DFT results

monoclinic La₄GaSb(100) surface (C2/c, no. 15), 4.1 Å slab / DFT-PBEsol / workfunction 2.94 eV
orthorhombic W₇Ag(010) surface (Cmmm, no. 65), 6.6 Å slab / DFT-PBEsol / calculated band gap 0.00 eV
Cu2SiSe3 (Imm2), (100) surface, 11.7 Å film / DFT-r2SCAN / E_vac − E_CBM 4.73 eV
TaVB4 (P6/mmm), (11-20) surface, 9.1 Å film / DFT-PBEsol / DOS near EF (about ±0.2 eV) 0.381 states/eV per atom
tetragonal YScIn₂N₄ (P4mm, no. 99), Hg_In defect (site 1 of 2), 1 out of 8 / SCAN+rVV10 (remark: doubtful: the moment doesn't fit the electron count, so bands are partly filled on this k-mesh) / net spin magnetic moment per cell 0.875 Bohr magnetons / max. atomic spin moment ms 0.140 Bohr magnetons
Mg7In4Sn (P-3m1), neutral Mg vacancy (site 4 of 4), 48-atom cell / r2SCAN+D3(BJ) / DOS near EF (about ±0.4 eV) 0.340 states/eV per atom
hexagonal Ni₇Ge (P6̄m2, no. 187) / SCAN+rVV10 / E_f -0.11 eV/atom
trigonal Al₂BP₂As (P3m1, no. 156) / DFT-PBEsol / bulk modulus 94 GPa
tetragonal Ru₃CoNi₂Al₆ (I4/mmm, no. 139), Al_Ru[0] defect (site 2 of 2), 24-atom supercell, referenced to the pure elements / DFT (LDA) (remark: doubtful: it includes the strain energy of another functional's geometry) / E_form 1.83 eV
orthorhombic TiTaCo₂Al₄ (Pmm2, no. 25), Mo_Ta defect, 1 out of 4 / AM05 / DOS near EF (about ±0.4 eV) 0.544 states/eV per atom
Ta6FeIr (Pm-3) / PBEsol+DMFT / long-time d-shell moment in the paramagnet (maximum over sites) 0.301 Bohr magnetons / max. d-shell μ_inst 1.917 Bohr magnetons / quasiparticle mass enhancement 1.129
monoclinic MgCd₂Se₃ (Cc, no. 9) / DFT-r2SCAN / E_f -0.99 eV/atom